amorphous SiO2 with 4.1 OH per nm², reaction MoF6 → MoF5* + F* at a full inhibitor layer of bis(dimethylamino)dimethylsilane (bound by SiMe2(NMe2)2 + H* → SiC4H12N* + C2H7N; 2.1 per nm²), less one molecule per cell,, 1.45 nm² cell / optB88-vdW//r2SCAN+rVV10 (remark: not checked against measurements; a product has no bond to the surface, and might desorb; one patch of a glass that a learned potential made; the reference layer relaxed to a lower form; the slab has a lower form) / reaction energy (from the separated reactants to the adsorbed products) -0.96 eV
Sn-doped InGaZnO4 (R3m, 25% of Ga sites substituted, 3.1×10²¹ cm⁻³), crystal with Ga and Zn in separate layers, periodic array of neutral dopants, at the undoped r2SCAN lattice, no spin-orbit coupling / TASK on r2SCAN geometries (remark: not checked against measurements) / shift of the valence band edge on doping (aligned at the host's cores) -0.077 eV / spectral weight kept by the valence band edge 97 % / share of the valence band edge on Sn 0.2 % / shift of the conduction band edge on doping (aligned at the host's cores) -0.538 eV / spectral weight kept by the conduction band edge 95 % / share of the conduction band edge on Sn 12 %
unmodified Cu2O (111) surface, ordered monolayer of the phosphonic acid C18H39O3P (R-PO(OH)2 → RPO3H* + H*, R = octadecyl, H* on a surface anion), 4.84 molecules per nm², 3 per cell / rev-vdW-DF2 (remark: this kind of calculation missed its lab check; such changes were mostly too negative; a non-stoichiometric surface may be more stable; not every molecule is bonded to the surface; protons moved, so the layer isn't quite the equation's product; includes a rearrangement of the surface) / change in work function on coating (the step in the vacuum level, with no band bending) -1.17 eV
monoclinic HfO2 (space group P21/c), Al on Hf's site, in the growth that favours it most, with chemical potentials relative to the elements of -6.62 eV for Al and -9.21 eV for Hf / r2SCAN with HSE06 band edges + a polaron self-interaction correction (remark: not checked against measurements) / formation energy with Fermi level at valence band top (charge 0) 2.62 eV